Hf2IrSi2, (100) film, about 8 Å thick (on the ordered crystal's own axes), with Ni for the outermost Ir by r2SCAN → electronic density of states near the Fermi level (within about 0.2 eV) 0.748 states/eV per atom
ordered Sr0.25Ca1.75Ni (P1, No. 1) by HSE06 (remark: doubtful: it includes the strain energy of another functional's geometry) → mixing enthalpy with respect to C2/m Ca2Ni and C2/m Sr2Ni 3.911 meV atom⁻¹
LaSSeY (R3m, No. 160), neutral missing Se atom (VSe), 28-atom host supercell by r2SCAN → average outward movement of the atoms coordinating the defect site -0.019 Å, maximum atomic displacement in the host lattice 0.027 Å
Al3MnNi2 (P4/mmm, No. 123) by PBEsol → bulk elastic modulus 162 GPa